* CuIn5Se8 (No. 216): r2SCAN meta-GGA (remark: without LO-TO splitting) maximum zone-center phonon frequency (no LO-TO splitting) 216 cm⁻¹
* AlS, sheet: MACE-MPA-0 (machine-learned potential) (remark: without LO-TO splitting) maximum zone-center phonon frequency (no LO-TO splitting) 439 cm⁻¹